[r2SCAN meta-GGA] YHfPt4Si2 (Amm2): Si 3p electron count per atom (filled states) = 2.9, mean energy of the filled silicon 3p states measured from the Fermi level = -4.75 eV
[r2SCAN meta-GGA] BiSc5Se4 (Immm): Bi 6s electron count per atom (filled states) = 1.6, mean energy of the filled bismuth 6s states measured from the Fermi level = -11.87 eV, Bi 6p electron count per atom (filled states) = 4.0, mean energy of the filled bismuth 6p states measured from the Fermi level = -3.14 eV, Sc 3d electron count per atom (filled states) = 1.9, mean energy of the filled scandium 3d states measured from the Fermi level = -3.09 eV
[r2SCAN meta-GGA] Ba2SrMg9 (R-3m): Vzz(Ba) = -3.16 ×10²¹ V/m², EFG asymmetry parameter η at the Ba site = 0.00, absolute value of eQV_zz/h at the barium nucleus = 18.0 MHz, max. NQR freq. (Ba) = 9.01 MHz, Vzz(Sr) = 1.70 ×10²¹ V/m², EFG asymmetry parameter η at the Sr site = 0.00
[r2SCAN meta-GGA] Zr5Sn3O (P63/mcm): average Bader volume of Zr = 16.1 Å^3, average Bader volume of Sn = 28.4 Å^3, average Bader volume of O = 11.9 Å^3
[r2SCAN meta-GGA] K4MgU3O12 (Im-3m): average Bader volume of K = 18.0 Å^3, average Bader volume of Mg = 5.6 Å^3, average Bader volume of U = 13.9 Å^3, average Bader volume of O = 15.4 Å^3
[r2SCAN meta-GGA] Ti2NbZn (P4/mmm): perceptual lightness L* = 79, CIELAB red-green coordinate a* = -3, b* = -1, CIELAB chroma = 3
[r2SCAN meta-GGA] Y4Pd12Zn (Im-3m): C_abs/V of a small sphere in water (400–700 nm) = 12 μm²/μm³, C_abs/V of a small sphere in water (700–1350 nm) = 2.7 μm²/μm³
[r²SCAN+rVV10] CsNdHgTe3 (Cmcm): effective mass of electrons = 0.31 m_0
[r2SCAN meta-GGA] La6Zr8F47 (C2): largest sphere-integrated spin magnetic moment = 0.24 μB, average spin splitting in the highest 1 eV of occupied states = 0.001 eV, average spin splitting in the lowest 1 eV of unoccupied states = 0.003 eV, max. current spin polarization P_max = 65 %, energy of the lowest competing magnetic order relative to the lowest altermagnetic order = -0.4 meV per magnetic atom
[r2SCAN meta-GGA] Ba2SrMg (P4/mmm): unscreened free-electron (Drude) plasma energy = 2.66 eV, smallest principal Drude plasma energy ħω_p = 2.14 eV, lowest bulk plasmon energy = 7.28 eV, localised surface plasmon Q factor (−ε1/ε2) for 633 nm light = 0.79, solar-weighted absorptance of an optically thick sample = 42 %, T_lum (film thickness 10 nm) = 54 %
[r2SCAN meta-GGA] Y2MnFeGe2C (Cm): Vzz(Mn) = -5.01 ×10²¹ V/m², EFG asymmetry parameter η at the Mn site = 0.04, absolute value of eQV_zz/h at the manganese nucleus = 40.0 MHz, max. NQR freq. (Mn) = 12.0 MHz, Vzz(Fe) = 4.70 ×10²¹ V/m², EFG asymmetry parameter η at the Fe site = 0.93
[r2SCAN meta-GGA] NbAuGa2 (P4/mmm): ⟨ε2^inter⟩ (800–2500 nm) = 17